IrCoLa (Imma); rMS-RPBEl (remark: doubtful: it includes the strain energy of another functional's geometry); formation energy referenced to the Fd-3m phases of LaIr2 and LaCo2: -5.643 meV/atom